Simulation summary

Crystal	Space group	System	Functional	Remark	Result
Sc5Co4Cu	P4/mmm, no. 123	-	PBEsol+SOC	-	density of states within about 0.2 eV of the Fermi level 0.526 states/eV per atom
C10H16O5	P1, no. 1	pressure: 0.5 GPa	HSE06+BSE	-	binding energy of the lowest direct exciton 1.695 eV; energy of the lowest bright exciton 6.031 eV; refractive index at 589 nm with excitons 1.683
Ir5CoAl4	P4/mmm, no. 123	biaxially strained by +1% in the (001) plane	PBEsol	-	net magnetic moment 0.28 μB/atom
barium digermanide	P6/mmm, no. 191	-	HSE06	doubtful: it includes the strain energy of another functional's geometry	formation energy -0.46 eV/atom
AlBiS	Cmc21	-1% biaxial strain in the (001) plane	vdW-DF	-	density of states within about 0.2 eV of the Fermi level 0.141 states/eV per atom; mean in-plane stress, positive in tension -0.807 GPa
BeCuGaSe3	Cm, no. 8	Cm ordered phase, 57% dissimilar pairs	HSE06	-	computed band gap 0.88 eV
RhGe2	Fm-3m	-	r2SCAN	-	elastic constant C44 22.92 GPa; Poisson's ratio (Hill average) 0.433; longitudinal speed of sound in a polycrystal 4.527 km/s; transverse speed of sound in a polycrystal 1.551 km/s; elastic Debye temperature 204.2 K
H2GaCl5	P1, no. 1	-	SevenNet-l3i5+D3(BJ) (machine-learned potential)	-	shear modulus (Hill average) 3.78 GPa; Young's modulus (Hill average) 9.35 GPa; Poisson's ratio (Hill average) 0.235
Ti2Mo2SSe7	P3m1, no. 156	-	vdW-DF2	-	density of states within about 0.4 eV of the Fermi level 0.315 states/eV per atom
Ba3Au2Zn2P4	P-3m1	-2% biaxial strain in the (0001) plane	r2SCAN	-	strain normal to the (0001) plane 1.637 %
LaGaAsBi	C2221, no. 20	pressure: 2 GPa	r2SCAN	-	density of states within about 0.2 eV of the Fermi level 0.075 states/eV per atom
Fe2InSi	P4/mmm, no. 123	antiferromagnetic order between adjacent (110) planes	HISS	-	net magnetic moment 0.00 μB/atom
Nb2Mn2FeAl	Cmcm, no. 63	-	PBEsol	-	formation energy -0.27 eV/atom
K4InBrCl4	Cm	+2.4% biaxial strain in the (001) plane, other dimensions held	SOGGA	-	computed smallest direct gap 3.232 eV
Cd3HgTe4	Pmm2	-	HSE06	-	volume 35.3 Å³/atom
Hf2Co3Ni4	C2/m	-2.4% biaxial strain in the (010) plane	r2SCAN	-	density of states within about 0.2 eV of the Fermi level 0.703 states/eV per atom; spin polarisation near the Fermi level -33.66 %; largest spin moment on one atom 1.542 μB; energy relative to the unstrained cell 15.68 meV/atom; mean in-plane stress, positive in tension -8.278 GPa
AgScTe2	I-42d, no. 122	-	vdW-DF3-opt1	-	formation energy -0.59 eV/atom
Rb2Al2PbSn	P4mm, no. 99	-	MACE-MPA-0 (machine-learned potential)	-	shear modulus (Hill average) 10.02 GPa; Young's modulus (Hill average) 25.11 GPa; elastic constant C11 32.24 GPa; elastic constant C12 9.58 GPa; elastic constant C13 11.29 GPa; elastic constant C33 24.14 GPa
Mo2SnS6	P-3m1, no. 164	constrained to the Zr2SnS6 lattice	rev-vdW-DF2	-	computed band gap 0.00 eV
Na2SiAsP	Ima2, no. 46	-	PBEsol	-	computed band gap 0.67 eV
C3H20N4O10	Fmm2, no. 42	-	LDA	-	mean electron effective mass 2.17 m_e
Mg2Hg4SSe5	P3m1	-3% biaxial strain in the (0001) plane	ωB97X	-	computed band gap 4.46 eV
Hf4CO	I41md, no. 109	-	r2SCAN	-	density 13.04 g/cm³; mean distance to the nearest neighbour 2.234 Å; lattice constant a 7.588 Å; lattice constant c 6.564 Å; mean distance from the O site to its 6 nearest neighbours 2.256 Å
SrCdF4	Cmcm	-	r2SCAN	doubtful	lattice constant b 17.02 Å; lattice constant c 5.821 Å